Computed values

DD-PBE0 on HSE06 geometries run on GaN, calcium–fluorine complex (Ca_Ga–F_i), charge -1, spin 1/2, about C1 symmetry, nucleus: Ca with 1 F at 2.19 Å and 4 N at 2.22 to 2.40 Å, part of the defect, 2.4 Å from the atom with the most spin (remark: the isotropic part lacks core polarization) finished: isotropic ⁴³Ca hyperfine coupling a = -6.40 MHz, axial ⁴³Ca hyperfine coupling b (A∥ = a + 2b) = -3.96 MHz
DFT-HSE06 run on β-Ga2O3, calcium–fluorine complex (Ca_Ga–F_O), charge +1, spin 1/2, on the O site with 3 Ga at a mean 1.91 Å and the Ga site with 6 O at a mean 2.00 Å, about C1 symmetry, nucleus: Ca with 5 O at 2.13 to 2.31 Å and 1 F at 2.24 Å, part of the defect, 2.31 Å from the atom with the most spin (remark: the isotropic part lacks core polarization) finished: isotropic ⁴³Ca hyperfine coupling a = 2.21 MHz, axial ⁴³Ca hyperfine coupling b (A∥ = a + 2b) = -0.48 MHz
DFT-HSE06 run on monoclinic HfO2 (P21/c), Ca on Hf's site next to Nb on Hf's site, charge -2, spin 1/2, about C1 symmetry, nucleus: Ca with 7 O at 2.21 to 2.41 Å, part of the defect, 3.26 Å from the atom with the most spin (remark: the isotropic part lacks core polarization) finished: isotropic ⁴³Ca hyperfine coupling a = -0.51 MHz, axial ⁴³Ca hyperfine coupling b (A∥ = a + 2b) = -0.15 MHz
DD-PBE0 on HSE06 geometries run on α-Al2O3 (R-3c), Ca on Al's site next to a vacancy of O, charge +2, spin 1/2, about C1 symmetry, nucleus: Ca with 8 O at 2.10 to 2.79 Å, part of the defect, 2.78 Å from the atom with the most spin (remark: the isotropic part lacks core polarization) finished: isotropic ⁴³Ca hyperfine coupling a = 2.30 MHz, axial ⁴³Ca hyperfine coupling b (A∥ = a + 2b) = -0.26 MHz